Calculated properties

With hybrid DFT (HSE06), we obtain for MgAgSe2O6 [#12] (+1.2% [100] uniaxial strain) a volume of 15.1 Å³/atom.
Experimentally, PbZr0.5Ti0.5O3 (alloy) has a bulk modulus of 76 GPa (ceramic, sample possibly porous). Calculations on PZT 50/50 (Pb2ZrTiO6) [#6] with DFT (PBEsol) yield a bulk modulus of 38 GPa.
With DFT (LDA), we obtain for CdAl2SeTe3 [#1] a computed smallest direct gap of 1.529 eV.
With PET-OMat-S (machine-learned potential), we obtain for Sr2CaO3 [P-3m1] (+1% biaxial strain in the (0001) plane) a lowest optical phonon at the zone centre (negative if imaginary) of 91.92 cm⁻¹, a mean lattice thermal conductivity at 300 K of 5.223 W/(m K), a lattice thermal conductivity across the c axis at 300 K of 5.123 W/(m K), a lattice thermal conductivity along the c axis at 300 K of 5.424 W/(m K) and a mean lattice thermal conductivity at 300 K with a single isotope of each element of 5.237 W/(m K).
Calculations on Y2HfIn2 [Immm] with DFT (r2SCAN) yield a density of states within about 0.2 eV of the Fermi level of 1.047 states/eV per atom, a Drude plasma energy (mean over directions) of 3.131 eV and a resistivity times mean free path, ρλ (mean over directions) of 17.57 10⁻¹⁶ Ω m².
With TPSS, we obtain for BaMgAlSn2 [#119] a density of states within about 0.2 eV of the Fermi level of 0.397 states/eV per atom.
Calculations on Lu4Se3S3 [#26] with DFT (r2SCAN) yield a mean electron effective mass of 0.36 m_e.
With SevenNet-0 (machine-learned potential), we obtain for BaRhCoP2 [#119] a shear modulus (Hill average) of 24.04 GPa, a Young's modulus (Hill average) of 64.74 GPa, an elastic constant C11 of 123.6 GPa, an elastic constant C12 of 58.92 GPa, an elastic constant C13 of 49.65 GPa and an elastic constant C33 of 84.00 GPa.
With BLYP, we obtain for Hf2Zr8CuAu [#139] a density of states within about 0.4 eV of the Fermi level of 1.156 states/eV per atom.
Calculations on CrSnS2 [#166] with DFT (PBEsol) (remark: not the ground state) yield a density of states within about 0.2 eV of the Fermi level of 0.475 states/eV per atom, a mean Fermi velocity of 4.229 10⁵ m/s, a spin polarisation near the Fermi level of 71.67 %, a shear modulus (Hill average) of 21.22 GPa, a Young's modulus (Hill average) of 57.76 GPa and an elastic constant C11 of 102.7 GPa.
With DFT (PBEsol), we obtain for InAuSn [#139] a lowest optical phonon at the zone centre (negative if imaginary) of 16.26 cm⁻¹.
With DFT (PBEsol), we obtain for BAl4As4Sb [Imm2] a shear modulus (Hill average) of 39.68 GPa, a Young's modulus (Hill average) of 101.0 GPa, a Poisson's ratio (Hill average) of 0.273, a Vickers hardness (empirical estimate) of 5.991 GPa and a longitudinal speed of sound in a polycrystal of 5.599 km/s.
With HSE03, we obtain for beta-tellurium trioxide (ε_biax = -1.6% in the (10-10) plane) a computed smallest direct gap of 2.949 eV.
Calculations on K3InI4 [I4/mmm] (+2% uniaxial strain along [100]) with DFT (r2SCAN) yield a mean electronic relative permittivity of 3.517 and a long-wavelength refractive index (mean over directions) of 1.875.
Calculations on W2Ti2GeSi7 [#99] with DFT (r2SCAN) yield a computed band gap of 0.00 eV.
With DFT (r2SCAN), we obtain for LuCoPO [#129] (ε_biax = -1.5% in the (001) plane) a volume of 13.6 Å³/atom.